Computed values

Compound & System & Theory & Remark & Result \\
\hline
bond cleavage in adsorbed SiH$_3$Br yielding SiH$_2$Br* + H* on the Mo/Si termination of tetragonal MoSi$_2$(110) & - & rev-vdW-DF2 & it probably has a faster way to split; the saddle is mainly another motion than the bond's breaking; further bonds break past the saddle & length of the breaking Si-H bond in the transition state 2.33 Å; magnitude of the imaginary frequency at the transition state in the rigid-slab approximation 143 cm-1; net adsorbate charge at the transition state from Bader analysis -0.64 e; ΔE$_{ZPE}$‡ for the forward reaction -0.09 eV \\
a Ga vacancy with added 3 H near the interface of amorphous Al2O3 on amorphous InGaZnO4 & 2.2 Å into the amorphous InGaZnO4 from interface 1 & r²SCAN & one site in one model; includes a wider rearrangement of the stack; not checked against measurements & total detachment energy of 3 H to free atoms at unchanged charge state +3 13.39 eV; total detachment energy of 3 H to free atoms at unchanged charge state +2 13.64 eV; total detachment energy of 3 H to free atoms at unchanged charge state +1 12.74 eV; energy released on binding 3 free H atoms, for E$_F$ = E$_{VBM}$ of amorphous InGaZnO$_4$ 13.42 eV \\
4H-SiC & (C$_{Si}$ + Mg$_{Si}$) complex, polytype 4H, defect charge -2, local symmetry C1 & PBEsol at r2SCAN's lattice & - & mean separation of the defect's carbon atom from 2 neighbouring carbon atoms 1.610 Å \\
diffusion of the pair of substitutional P and a vacancy on Ni sites along the Σ9 (221)[1-10] symmetric tilt grain boundary in CsCl-type NiAl & - & r²SCAN & not checked against measurements; a lower path may exist & ΔE$_m$ ([1$\bar{1}$0]) 2.15 eV \\